Calculated properties

[r2SCAN meta-GGA] RuSrBaO₄ [I4mm]: volume = 15 Å³/atom